Calculated properties

Within r2SCAN+rVV10, Li3BiO(OH)4·2H2O [P-1] is found to have a Bi 6s orbital occupancy per atom of 1.7, a centroid of the occupied Bi 6s PDOS (E_VBM = 0) of -7.78 eV, a Bi 6p orbital occupancy per atom of 1.5, a centroid of the occupied Bi 6p PDOS (E_VBM = 0) of -2.90 eV, an O 2p orbital occupancy per atom of 5.1 and a centroid of the occupied O 2p PDOS (E_VBM = 0) of -2.85 eV. CsNaPtP2 [Cmcm] was studied in r2SCAN+rVV10, where its Cs 5p orbital occupancy per atom equals 5.9, its centroid of the occupied Cs 5p PDOS (E_VBM = 0) equals -9.64 eV, its Pt 5d orbital occupancy per atom equals 9.0, its centroid of the occupied Pt 5d PDOS (E_VBM = 0) equals -3.30 eV, its P 3p orbital occupancy per atom equals 3.9 and its centroid of the occupied P 3p PDOS (E_VBM = 0) equals -3.47 eV. Sr2SnS3F2 [Pnma] was studied in r²SCAN, where its F 2p orbital occupancy per atom equals 5.8 and its centroid of the occupied F 2p PDOS (E_VBM = 0) equals -3.81 eV. Within r²SCAN, ScInWO6 [P-31c] is found to have a Sc 3d orbital occupancy per atom of 1.2, a centroid of the occupied Sc 3d PDOS (E_VBM = 0) of -2.56 eV, an In 5s orbital occupancy per atom of 0.5, a centroid of the occupied In 5s PDOS (E_VBM = 0) of -5.07 eV, an In 5p orbital occupancy per atom of 0.7 and a centroid of the occupied In 5p PDOS (E_VBM = 0) of -3.56 eV. Sc2PtZn [Fm-3m] was studied in r²SCAN, where its Sc 3d orbital occupancy per atom equals 2.0, its occupied Sc 3d band centre relative to E_F equals -2.29 eV, its Pt 5d orbital occupancy per atom equals 9.0, its occupied Pt 5d band centre relative to E_F equals -3.82 eV, its Zn 3d orbital occupancy per atom equals 9.9 and its occupied Zn 3d band centre relative to E_F equals -7.51 eV. Mo5Sb4 [I4/m] was studied in r²SCAN, where its Mo 4d orbital occupancy per atom equals 5.5, its occupied Mo 4d band centre relative to E_F equals -2.69 eV, its Sb 5s orbital occupancy per atom equals 1.5, its occupied Sb 5s band centre relative to E_F equals -10.27 eV, its Sb 5p orbital occupancy per atom equals 3.2 and its occupied Sb 5p band centre relative to E_F equals -4.02 eV. Within r²SCAN, NbFeNi [Imma] is found to have a Nb 4d orbital occupancy per atom of 4.4, an occupied Nb 4d band centre relative to E_F of -2.36 eV, a Fe 3d orbital occupancy per atom of 6.7, an occupied Fe 3d band centre relative to E_F of -2.90 eV, a Ni 3d orbital occupancy per atom of 8.8 and an occupied Ni 3d band centre relative to E_F of -2.47 eV. Within r²SCAN, Y2Zn3Sn3 [Pmmm] is found to have a Sn 5p orbital occupancy per atom of 3.0 and an occupied Sn 5p band centre relative to E_F of -3.13 eV. GeAs2Te4 [R-3m] was studied in r2SCAN+rVV10, where its As 4p orbital occupancy per atom equals 3.0, its centroid of the occupied As 4p PDOS (E_VBM = 0) equals -4.33 eV, its Te 5s orbital occupancy per atom equals 1.8, its centroid of the occupied Te 5s PDOS (E_VBM = 0) equals -11.40 eV, its Te 5p orbital occupancy per atom equals 4.1 and its centroid of the occupied Te 5p PDOS (E_VBM = 0) equals -3.04 eV. Within r²SCAN, ordered Mg0.5Hg0.5S [Pmc21] is found to have a Hg 5d orbital occupancy per atom of 10, a centroid of the occupied Hg 5d PDOS (E_VBM = 0) of -5.92 eV, a S 3p orbital occupancy per atom of 5.3 and a centroid of the occupied S 3p PDOS (E_VBM = 0) of -1.96 eV. Within r²SCAN, Hf5ZrIn6 [Cmmm] is found to have an In 5p orbital occupancy per atom of 2.3 and an occupied In 5p band centre relative to E_F of -3.13 eV. MoNi3Pt12 [P4/mmm] was studied in r²SCAN, where its Mo 4d orbital occupancy per atom equals 5.1, its occupied Mo 4d band centre relative to E_F equals -3.60 eV, its Ni 3d orbital occupancy per atom equals 8.7, its occupied Ni 3d band centre relative to E_F equals -1.95 eV, its Pt 5d orbital occupancy per atom equals 8.9 and its occupied Pt 5d band centre relative to E_F equals -3.74 eV. HfSe [P63/mmc] was studied in r²SCAN, where its Hf 5d orbital occupancy per atom equals 3.3, its occupied Hf 5d band centre relative to E_F equals -3.38 eV, its Se 4p orbital occupancy per atom equals 4.4 and its occupied Se 4p band centre relative to E_F equals -5.54 eV. Within r2SCAN+rVV10, C10H16I2N2O2 [P21/c] is found to have a C 2p orbital occupancy per atom of 2.8, a centroid of the occupied C 2p PDOS (E_VBM = 0) of -5.26 eV, a H 1s orbital occupancy per atom of 0.5, a centroid of the occupied H 1s PDOS (E_VBM = 0) of -7.17 eV, an O 2p orbital occupancy per atom of 5.0 and a centroid of the occupied O 2p PDOS (E_VBM = 0) of -5.24 eV. Within r²SCAN, Zr4AuC2Bi [P-6m2] is found to have a Bi 6s orbital occupancy per atom of 1.7, an occupied Bi 6s band centre relative to E_F of -11.83 eV, a Bi 6p orbital occupancy per atom of 3.4 and an occupied Bi 6p band centre relative to E_F of -3.72 eV. Within r²SCAN, Sr3EuN2Cl2 [Cm] is found to have a Cl 3p orbital occupancy per atom of 5.7 and a centroid of the occupied Cl 3p PDOS (E_VBM = 0) of -6.79 eV. Within r²SCAN, Sc5Hf5Ge6 [Amm2] is found to have a Sc 3d orbital occupancy per atom of 1.9, an occupied Sc 3d band centre relative to E_F of -1.98 eV, a Hf 5d orbital occupancy per atom of 3.0, an occupied Hf 5d band centre relative to E_F of -2.07 eV, a Ge 4s orbital occupancy per atom of 1.3 and an occupied Ge 4s band centre relative to E_F of -9.12 eV. NiSnTeO6 [P-31c] was studied in r2SCAN+U, where its Ni 3d orbital occupancy per atom equals 8.2, its centroid of the occupied Ni 3d PDOS (E_VBM = 0) equals -2.25 eV, its Sn 5s orbital occupancy per atom equals 0.6, its centroid of the occupied Sn 5s PDOS (E_VBM = 0) equals -7.34 eV, its Sn 5p orbital occupancy per atom equals 0.9 and its centroid of the occupied Sn 5p PDOS (E_VBM = 0) equals -4.96 eV. Within r2SCAN+U, Co3O4 [Fd-3m] is found to have a Co 3d orbital occupancy per atom of 7.2, a centroid of the occupied Co 3d PDOS (E_VBM = 0) of -2.23 eV, an O 2p orbital occupancy per atom of 5.1 and a centroid of the occupied O 2p PDOS (E_VBM = 0) of -3.78 eV. Within r²SCAN, Sr2Pd4AuGa3 [P-4m2] is found to have a Ga 4p orbital occupancy per atom of 2.3 and an occupied Ga 4p band centre relative to E_F of -2.74 eV. La2ScVO6 [P21/c] was studied in r2SCAN+U, where its V 3d orbital occupancy per atom equals 3.1, its centroid of the occupied V 3d PDOS (E_VBM = 0) equals -2.27 eV, its O 2p orbital occupancy per atom equals 4.9 and its centroid of the occupied O 2p PDOS (E_VBM = 0) equals -3.74 eV. ScNiRuGa [F-43m] was studied in r²SCAN, where its Sc 3d orbital occupancy per atom equals 1.9, its occupied Sc 3d band centre relative to E_F equals -2.60 eV, its Ni 3d orbital occupancy per atom equals 8.8, its occupied Ni 3d band centre relative to E_F equals -2.30 eV, its Ru 4d orbital occupancy per atom equals 7.6 and its occupied Ru 4d band centre relative to E_F equals -2.25 eV. CuMg6ZnO8 [P4/mmm] was studied in r2SCAN+U, where its Cu 3d orbital occupancy per atom equals 9.3, its occupied Cu 3d band centre relative to E_F equals -4.20 eV, its Zn 3d orbital occupancy per atom equals 9.9, its occupied Zn 3d band centre relative to E_F equals -6.34 eV, its O 2p orbital occupancy per atom equals 5.5 and its occupied O 2p band centre relative to E_F equals -4.11 eV. Within r²SCAN, Zr2RuAg [P4/mmm] is found to have a Zr 4d orbital occupancy per atom of 3.0, an occupied Zr 4d band centre relative to E_F of -2.34 eV, a Ru 4d orbital occupancy per atom of 7.4, an occupied Ru 4d band centre relative to E_F of -2.86 eV, an Ag 4d orbital occupancy per atom of 9.7 and an occupied Ag 4d band centre relative to E_F of -5.38 eV.